DFT results

compound & symmetry & system & functional & reflectance at 589 nm [%] & index of refraction n for 589 nm light & imaginary refractive index (589 nm) & index of refraction n for 193 nm light & imaginary refractive index (193 nm) \\
\hline
GaSb$_{3}$S$_{3}$Te$_{3}$ & Pm & uniaxially strained by -1.5% along [010], zero transverse strain & MS-B86bl & 55.29 & 4.524 & 3.155 & 1.271 & 1.782 \\